First-principles data

Pt2Zr2O in P4/mmm by DFT (r2SCAN) → bulk modulus 193 GPa
PbHgZnTe3 in I4mm, external pressure of 2 GPa by OFR2 → density of states within about 0.2 eV of the Fermi level 0.479 states/eV per atom
HfMoPtS6 in P3m1 by PBEsol+DMFT → largest lasting moment of a d shell in the paramagnet 0.302 μB, largest instantaneous moment of a d shell 1.874 μB, mass enhancement of the quasiparticles 1.290
MnNi6In in P4/mmm by DFT (PBEsol) → net moment 0.62 μB/atom
Mg3MoN3 in Cmcm, biaxially strained by +1.6% in the (001) plane by hybrid DFT (HSE06) → density of states within about 0.4 eV of the Fermi level 0.081 states/eV per atom
UMo2 in Cmcm by HSEsol → density of states within about 0.4 eV of the Fermi level 1.155 states/eV per atom
TiMnV4Mo2 in Pmmn, (001) biaxial strain, ε∥ = -2.4%, ε⊥ = 0 by DFT (PBEsol) → density of states within about 0.4 eV of the Fermi level 1.021 states/eV per atom, energy relative to the unstrained cell 23.81 meV/atom, mean in-plane stress, positive in tension -12.15 GPa
3R-TaS2, (0001) biaxial strain, ε∥ = +1%, ε⊥ = 0 by r2SCAN+D3(BJ) → density of states within about 0.2 eV of the Fermi level 0.774 states/eV per atom, mean Fermi velocity 2.594 10⁵ m/s, energy relative to the unstrained cell 3.271 meV/atom, mean in-plane stress, positive in tension 2.716 GPa